First-principles data

Calculations on PtTeSe$_4$ (space group C2/m, No. 12) with r2SCAN+rVV10 yield a monolayer electron affinity of 4.55 eV, a monolayer thickness excluding van der Waals radii of 3.18 Å, an interlayer distance in the bulk crystal of 5.93 Å and a minimum interatomic separation between neighbouring layers of 3.65 Å. With r2SCAN+rVV10, we obtain for scandium sesquiselenide (space group P-3m1, No. 164) a monolayer electron affinity of 4.89 eV, a monolayer thickness excluding van der Waals radii of 6.22 Å, a monolayer strain on release from the crystal of 0.0 %, an interlayer distance in the bulk crystal of 9.49 Å and a minimum interatomic separation between neighbouring layers of 3.96 Å. With r2SCAN+rVV10, we obtain for platinum disulphide (space group Pbca, No. 61) a monolayer electron affinity of 3.68 eV, a monolayer thickness excluding van der Waals radii of 1.30 Å, an interlayer distance in the bulk crystal of 3.99 Å and a minimum interatomic separation between neighbouring layers of 3.47 Å. With r2SCAN+rVV10, we obtain for WSe2 (space group P63mc) a monolayer electron affinity of 3.67 eV, a monolayer thickness excluding van der Waals radii of 3.33 Å, a monolayer strain on release from the crystal of 0.0 %, an interlayer distance in the bulk crystal of 6.63 Å and a minimum interatomic separation between neighbouring layers of 3.77 Å.